Simulation summary

Compound & Case & Method & Remark & d(S–Ge) [Å] & Surface–adsorbate S–Si bond length [Å] & H-bond distance as acceptor, measured to the H on the donor S [Å] \\
\hline
Ge(100)-(2×1):H,SH with one of each on every dimer and all SH along the same edge of the row & surface S atom (bonded to Ge, and to Si of the adsorbate; accepting an H bond from S; 0.1 Å below the adsorbate-free surface's top heavy atom) beside the adsorbed product of the step S-H* + SiMe3(NMe2) → S-SiMe3* + HNMe2, coverage 0.78 per nm² & r2SCAN+rVV10 & the product may have lower forms & 2.25 & 2.17 & 2.65 \\